DFT results

monoclinic copper(I) sulfate (C2/c, no. 15) / r2SCAN / average Bader volume per Cu atom: 14.8 Å^3 / average Bader volume per S atom: 3.5 Å^3 / average Bader volume per O atom: 14.3 Å^3
triclinic (NH$_{4}$)$_{4}$(HTeOF$_{3}$)(HTeSO$_{5}$F$_{3}$)(SO$_{4}$) (P1, no. 1) / r2SCAN+rVV10 / average Bader volume per N atom: 15.4 Å^3 / average Bader volume per H atom: 2.5 Å^3 / average Bader volume per Te atom: 15.6 Å^3 / average Bader volume per S atom: 3.5 Å^3 / average Bader volume per O atom: 16.1 Å^3 / average Bader volume per F atom: 16.4 Å^3
orthorhombic VPdPt (Cmcm, no. 63) / r2SCAN / average Bader volume per V atom: 9.7 Å^3 / average Bader volume per Pd atom: 15.2 Å^3 / average Bader volume per Pt atom: 18.7 Å^3
Y4RhTe2Se (P2/m) / r2SCAN+rVV10 / average Bader volume per Y atom: 16.4 Å^3 / average Bader volume per Rh atom: 34.4 Å^3 / average Bader volume per Te atom: 40.3 Å^3 / average Bader volume per Se atom: 32.2 Å^3
trigonal BaSrAu (P3m1, no. 156) / r2SCAN+rVV10 / average Bader volume per Ba atom: 42.7 Å^3 / average Bader volume per Sr atom: 40.9 Å^3 / average Bader volume per Au atom: 51.2 Å^3
orthorhombic CuAu$_{14}$Sb (Amm2, no. 38) / r2SCAN / average Bader volume per Cu atom: 12.2 Å^3 / average Bader volume per Au atom: 18.0 Å^3 / average Bader volume per Sb atom: 18.3 Å^3
monoclinic KBe$_{2}$ScF$_{8}$ (C2/m, no. 12) / r2SCAN / average Bader volume per K atom: 20.9 Å^3 / average Bader volume per Be atom: 1.3 Å^3 / average Bader volume per Sc atom: 8.1 Å^3 / average Bader volume per F atom: 16.3 Å^3
rhombohedral Sc$_{3}$Co$_{7}$Ni$_{2}$ (R$\bar{3}$m, no. 166) / r2SCAN / average Bader volume per Sc atom: 10.6 Å^3 / average Bader volume per Co atom: 14.2 Å^3 / average Bader volume per Ni atom: 13.3 Å^3
tetragonal MoPt$_{6}$Zn (P4/mmm, no. 123) / r2SCAN / average Bader volume per Mo atom: 12.0 Å^3 / average Bader volume per Pt atom: 16.3 Å^3 / average Bader volume per Zn atom: 10.2 Å^3
triclinic K$_{3}$Np$_{2}$O$_{7}$ (P$\bar{1}$, no. 2) / r2SCAN+U / average Bader volume per K atom: 19.5 Å^3 / average Bader volume per Np atom: 14.6 Å^3 / average Bader volume per O atom: 16.1 Å^3
rhombohedral MgAsSe$_{3}$ (R$\bar{3}$, no. 148) / r2SCAN+rVV10 / average Bader volume per Mg atom: 6.2 Å^3 / average Bader volume per As atom: 17.8 Å^3 / average Bader volume per Se atom: 33.4 Å^3
orthorhombic Y$_{3}$Ni$_{2}$Ga$_{2}$ (Pbcm, no. 57) / r2SCAN / average Bader volume per Y atom: 17.0 Å^3 / average Bader volume per Ni atom: 19.7 Å^3 / average Bader volume per Ga atom: 24.3 Å^3